{"formula": "amorphous In-Ga oxide (In:Ga = 1:2)", "case": "Ga atom (with a share of the trapped electrons; neighbours O at 1.86, 1.91 and 2.28 Å; H at 1.79 Å; nearest metal Ga at 2.47 Å; 1.38 Å from the defect) at an O vacancy holding one H (charge -1; as H on metal; the missing O was bonded to 2 Ga; nearest metals Ga at 1.4 Å, Ga at 1.7 Å, Ga at 2.6 Å, In at 2.9 Å and In at 3.5 Å)", "xc": "LAK on r2SCAN geometries", "remark": "such values missed their lab check; a learned potential made the glass; metals trap two of the electrons, and in HSE06 such forms are almost never as stable as charge +1", "⁷¹Ga C_Q [MHz]": -25.0, "asymmetry parameter of the nuclear quadrupole interaction": 0.84}